calcium platinum oxide CaPt<sub>3</sub>O<sub>6</sub> (Cmmm), temperature: 300, mass of: Pt, mass: 75.0; Boltzmann equation in r²SCAN, with Pt's mass set to 75; relative coherence contribution to the lattice thermal conductivity at 300 K (BTE, r2SCAN, one element's mass changed): 0.55 %; relative weight of four-phonon processes in the scattering of heat-conducting phonons at 300 K after changing the mass of one atomic species (r2SCAN Boltzmann transport): 4.5 %; mean free path above which phonons carry half of the heat at 300 K (Boltzmann transport equation, r²SCAN, altered mass for one element): 160.8 nm; κ<sub>L</sub> along a at 300 K (BTE, r2SCAN, one element's mass modified): 42.15 W/mK; b-axis lattice thermal conductivity at 300 K (BTE, r2SCAN) with the atomic mass of one element changed: 37.98 W/mK; phonon thermal conductivity in the c direction at 300 K from the BTE with r2SCAN force constants and one element assigned a different mass: 52.14 W/mK